Compound & Method & Remark & Energy change on exchange with a surface atom [eV] \\
\hline
Ru monomer on Cu(111) with a quarter of the first-layer atoms replaced by Zr & r2SCAN+rVV10 & the adatom is metastable, as it's lower once it enters or rearranges the surface; the added element's arrangement is assumed & -1.447 \\